First-principles data

GGA-PBEsol run on MoHf2C3 in P3m1 finished: formation enthalpy = -0.02 eV per atom
GGA-PBEsol run on CsRbBr2F2 in I4mm finished: total (electronic + ionic) dielectric constant = 9.5
rVV10 run on Hf2TiSSe5 in Cm (remark: without LO-TO splitting) finished: ω_max(Γ) = 282 cm⁻¹
N12 run on ZnAc₂O₄ in I4/mmm, tetragonal finished: formation enthalpy = -2.73 eV per atom